[transition-state theory on optB88-vdW//r2SCAN+rVV10 (no better than guessing on published processes)] bare TiN(100) versus amorphous HfO2 with 6.7 OH per nm², initial uptake of tetrakis(dimethylamido)hafnium after the inhibitor acetylacetone (enol) (100 Pa; a layer with a one-molecule gap in each cell wherever it stays), precursor at 10 Pa (remark: r2SCAN+rVV10 missed its lab check on sticking probabilities; first steps on ideal surfaces, not a film's selectivity; one patch of a glass that a learned potential made; the limits are for a further step that takes 1 s or no time; this approach missed its lab check on selectivity; uptake on HfO2 is rough; uptake on TiN(100) may be too low): log₁₀ of uptake rate on TiN(100) over HfO2 (lower limit, 150 °C) = -16.4, log₁₀ of uptake rate on TiN(100) over HfO2 (lower limit, 250 °C) = -15.0, log₁₀ of uptake rate on TiN(100) over HfO2 (lower limit, 350 °C) = -14.8, upper estimate of the log10 relative uptake rate, TiN (100) versus HfO2, at 150 °C = -5.7, upper estimate of the log10 relative uptake rate, TiN (100) versus HfO2, at 250 °C = -4.8, upper estimate of the log10 relative uptake rate, TiN (100) versus HfO2, at 350 °C = -4.2